| formula | symmetry | case | theory | result |
|---|---|---|---|---|
| Mo3 Re1 Te8 | Pmm2 | - | optB88-vdW | N(E) within ~0.4 eV of EF 0.274 states/eV per atom |
| ordered Ga₀.₃₇₅Al₀.₆₂₅N | P3m1 | P3m1 ordering, 25% unlike pairs | HSE06@PBE | computed Eg 4.2 eV |
| Ga2AlInO6 | R3 | - | GGA-PBE | bulk modulus B0 185 GPa |
| ordered Ga₀.₇₅Al₀.₂₅P₀.₅As₀.₅ | Pm | - | PBE+D3 | computed Eg 1.2 eV |